{"compound": "potassium tetrafluoromanganate(III)", "space_group": "P2/c, no. 13", "method": "r2SCAN+rVV10", "density [g/cm3]": 3.06, "E_hull (compound itself excluded from the hull) [meV/atom]": 50, "cohesive energy Ec [eV per atom]": 4.30}
{"compound": "PdCoRb2F6", "space_group": "Fm-3m, no. 225", "method": "r2SCAN+U", "density [g/cm3]": 5.01}
{"compound": "TcPtCl6", "space_group": "P-1, no. 2", "method": "r2SCAN+rVV10", "density [g/cm3]": 4.45, "cohesive energy Ec [eV per atom]": 3.39}
{"compound": "europium disilicate", "space_group": "C2/m, no. 12", "method": "DFT-r2SCAN", "density [g/cm3]": 5.23, "cohesive energy Ec [eV per atom]": 6.20, "expt.": "Eu2Si2O7 (type F (triclinic), P-1): density 5.3 g/cm³ (powder, 293 K, pycnometer)"}
{"compound": "bismuth oxide iodide", "space_group": "P4/nmm, no. 129", "method": "DFT-PBE", "density [g/cm3]": 6.93, "E_hull (compound itself excluded from the hull) [meV/atom]": -28, "cohesive energy Ec [eV per atom]": 3.28, "expt.": "density 7.922 g/cm³"}
{"compound": "calcite-type iron borate", "method": "r2SCAN+U", "density [g/cm3]": 4.23, "expt.": "density 4.28 g/cm³ (trigonal, 298 K, X-ray density)"}
{"compound": "GaCaGeH", "space_group": "P3m1, no. 156", "method": "DFT-PBE", "density [g/cm3]": 4.26, "E_hull (compound itself excluded from the hull) [meV/atom]": -10, "cohesive energy Ec [eV per atom]": 3.06}
{"compound": "ScLaGe", "space_group": "Pnma, no. 62", "method": "DFT-r2SCAN", "density [g/cm3]": 5.49, "E_hull (compound itself excluded from the hull) [meV/atom]": 16, "cohesive energy Ec [eV per atom]": 4.76, "total DOS at the Fermi energy [per eV per atom]": 0.41}
{"compound": "U3Pt3Ga8", "space_group": "Immm", "method": "DFT-PBEsol", "density [g/cm3]": 12.49, "total DOS at the Fermi energy [per eV per atom]": 1.79}
{"compound": "BaRb2S2", "space_group": "P-3m1, no. 164", "method": "DFT-r2SCAN", "density [g/cm3]": 3.48, "E_hull (compound itself excluded from the hull) [meV/atom]": 82, "cohesive energy Ec [eV per atom]": 3.50}
{"compound": "thortveitite-type Mn2P2O7", "space_group": "C2/m", "method": "r2SCAN+U", "density [g/cm3]": 3.71, "E_hull (compound itself excluded from the hull) [meV/atom]": -30, "expt.": "density 3.707 g/cm³"}
{"compound": "gurimite (barium orthovanadate)", "method": "DFT-PBE", "density [g/cm3]": 5.03, "cohesive energy Ec [eV per atom]": 6.08, "expt.": "density 5.14 g/cm³"}
{"compound": "TaScC2", "space_group": "P6_3/mmc, no. 194", "method": "DFT-r2SCAN", "density [g/cm3]": 8.88, "cohesive energy Ec [eV per atom]": 7.48, "total DOS at the Fermi energy [per eV per atom]": 0.15}
{"compound": "Sr2MnO2Cl2", "space_group": "I4/mmm", "method": "r2SCAN+rVV10", "density [g/cm3]": 4.33, "E_hull (compound itself excluded from the hull) [meV/atom]": 16, "cohesive energy Ec [eV per atom]": 4.95}
{"compound": "AgCsCl2", "space_group": "I-4m2, no. 119", "method": "DFT-r2SCAN", "density [g/cm3]": 4.20, "E_hull (compound itself excluded from the hull) [meV/atom]": 30}
{"compound": "ScCrN2", "space_group": "R-3m", "method": "DFT-r2SCAN", "density [g/cm3]": 5.21, "E_hull (compound itself excluded from the hull) [meV/atom]": -22, "cohesive energy Ec [eV per atom]": 5.82}
{"compound": "NiLa2H6", "space_group": "P3m1, no. 156", "method": "DFT-r2SCAN", "density [g/cm3]": 5.00, "cohesive energy Ec [eV per atom]": 3.51}
{"compound": "CaPt2Be", "space_group": "P63/mmc", "method": "r2SCAN+rVV10", "density [g/cm3]": 10.35, "cohesive energy Ec [eV per atom]": 5.24, "total DOS at the Fermi energy [per eV per atom]": 0.35}
{"compound": "TaFeMn2O6", "space_group": "R-3, no. 148", "method": "DFT-r2SCAN", "density [g/cm3]": 6.62, "E_hull (compound itself excluded from the hull) [meV/atom]": -4, "cohesive energy Ec [eV per atom]": 5.93}
{"compound": "Mg4LaNaP4", "space_group": "P2/c, no. 13", "method": "DFT-r2SCAN", "density [g/cm3]": 2.86, "E_hull (compound itself excluded from the hull) [meV/atom]": -26, "cohesive energy Ec [eV per atom]": 3.57}
{"compound": "hafnium(IV) nitride", "space_group": "Cm, no. 8", "method": "DFT-PBE", "density [g/cm3]": 7.64, "E_hull (compound itself excluded from the hull) [meV/atom]": 176, "cohesive energy Ec [eV per atom]": 7.17, "expt.": "Hf3N4 (cubic (c-Hf3N4), I-43d): density 13.06 g/cm³"}
{"compound": "Ac2RbAsS2", "space_group": "P-3m1, no. 164", "method": "r2SCAN+rVV10", "density [g/cm3]": 5.74, "E_hull (compound itself excluded from the hull) [meV/atom]": 4, "cohesive energy Ec [eV per atom]": 5.00}
{"compound": "GaCoRb2S4", "space_group": "C2, no. 5", "method": "DFT-r2SCAN", "density [g/cm3]": 3.17, "E_hull (compound itself excluded from the hull) [meV/atom]": 75, "cohesive energy Ec [eV per atom]": 3.59}
{"compound": "UPdBa2O6", "space_group": "I4/m, no. 87", "method": "r2SCAN+rVV10", "density [g/cm3]": 7.66, "E_hull (compound itself excluded from the hull) [meV/atom]": 34, "cohesive energy Ec [eV per atom]": 6.02}